{"formula": "LaPd2Sn2(0 1 0) surface", "sg": "C2/m", "case": "3.4 Å film", "xc": "r2SCAN", "calculated band gap [eV]": 0.00}
{"formula": "La2YO3", "sg": "P-3m1", "case": "(11-20) surface, 10.5 Å film", "xc": "PBEsol", "surface energy [J/m²]": 1.44}
{"formula": "Zr3InN2", "sg": "P63/mmc", "xc": "v2-sregTM", "density of states within about 0.4 eV of the Fermi level [states/eV per atom]": 0.491}
{"formula": "Ti5V3Al2N6", "sg": "P3m1", "xc": "SOGGA11", "density of states within about 0.4 eV of the Fermi level [states/eV per atom]": 0.576}
{"formula": "RuRh3", "sg": "Pm-3m", "xc": "HSE06", "density of states within about 0.4 eV of the Fermi level [states/eV per atom]": 0.928}
{"formula": "europium hydride bromide(1 0 0) surface", "sg": "P4/nmm", "case": "6.1 Å film", "xc": "PBEsol", "surface energy [J/m²]": 0.64}
{"formula": "VMo3N4", "sg": "P-6m2", "xc": "PBEsol+DMFT", "largest lasting moment of a d shell in the paramagnet [μB]": 0.065, "largest instantaneous moment of a d shell [μB]": 1.673}
{"formula": "MnPdNiGa", "sg": "I-4m2", "xc": "HSE06", "net moment [μB per atom]": 1.21}
{"formula": "IrCoGe2", "sg": "Fm-3m", "case": "(110) surface, 8.5 Å film", "xc": "HSE06", "work function [eV]": 4.73}
{"formula": "Zr2AgAl", "sg": "P4/mmm", "case": "Tl_Al center, 1 in 8", "xc": "PBEsol", "density of states within about 0.4 eV of the Fermi level [states/eV per atom]": 0.748}
{"formula": "LaYFe2CGe2(0 1 0) surface", "sg": "Cm", "case": "6.0 Å film", "xc": "HSEsol", "remark": "doubtful", "work function [eV]": 3.74}
{"formula": "MgScZr2(1 1 0) surface", "sg": "P4mm", "case": "11.1 Å film", "xc": "r2SCAN", "density of states within about 0.2 eV of the Fermi level [states/eV per atom]": 1.465}
{"formula": "magnesium orthovanadate", "sg": "Cmce", "case": "Cu_V center, 1 in 4", "xc": "AM05+U", "net spin moment of the cell [μB]": 4, "largest spin moment on one atom [μB]": 0.904}
{"formula": "BaSnBi2", "case": "(001) film, about 9 Å thick (on the ordered crystal's own axes), with Sb for the outermost Bi", "xc": "HSE06", "calculated band gap [eV]": 0.00}
{"formula": "TaCuZn2", "case": "thin film exposing the (110) face, about 8 Å thick", "xc": "r2SCAN", "work function [eV]": 4.37}
{"formula": "HgGaSbTe", "sg": "R3m", "case": "(11-20) surface, 8.9 Å film", "xc": "PBEsol", "electron affinity [eV]": 4.07}
{"formula": "CaTiNbIr2", "sg": "I-4m2", "xc": "OFR2", "density of states within about 0.4 eV of the Fermi level [states/eV per atom]": 0.640}
{"formula": "KAgC2", "sg": "P4/mmm", "case": "K_i[0] center, 32-atom cell", "xc": "PBEsol", "calculated widest gap near the Fermi level [eV]": 2.106, "calculated gap between filled and empty levels [eV]": 0.000}
{"formula": "NaAcPo2(11-20) surface", "sg": "R-3m", "case": "7.2 Å film", "xc": "HSE06", "ionization potential [eV]": 4.29}
{"formula": "MgCdSSe", "sg": "Cm", "case": "V_Mg[0] center (next to 1 S and 3 Se), 36-atom cell, from the pure elements", "xc": "PBEsol", "defect formation energy [eV]": 5.12}
{"formula": "Pt4Zn3Al", "sg": "C2/m", "case": "In_Zn center (next to 4 Al and 8 Pt), 1 in 12", "xc": "LDA", "remark": "doubtful", "density of states within about 0.4 eV of the Fermi level [states/eV per atom]": 0.190}
{"formula": "Ta6Nb(10-11) surface", "sg": "R-3", "case": "8.2 Å film", "xc": "vdW-DF", "density of states within about 0.2 eV of the Fermi level [states/eV per atom]": 1.262}
{"formula": "Sr2Ta5O9", "sg": "P4/mmm", "case": "V_Ta[0] center (6-fold site), 32-atom cell", "xc": "LDA", "density of states within about 0.4 eV of the Fermi level [states/eV per atom]": 0.155}
{"formula": "Zn3SSeTe", "sg": "Imm2", "case": "V_S[0] center, 30-atom cell, from the pure elements", "xc": "SevenNet-l3i5 (machine-learned potential)", "defect formation energy [eV]": 3.40}